According to MACE-MPA-0 (machine-learned potential), Fe3In2 (R-3m, no. 166) has a C44 of 25.46 GPa, a Poisson's ratio νH in the Hill approximation of 0.348, an isotropic aggregate VP of 3.891 km s⁻¹, a speed of sound (shear waves, polycrystal) of 1.881 km s⁻¹ and an elastic-constant Debye temperature TD of 247.9 K.
According to rVV10, C16H20S2 (P-1, no. 2) (at 1 gigapascals) has a softest optical mode frequency at q = 0 (negative if unstable) of 58.42 cm⁻¹.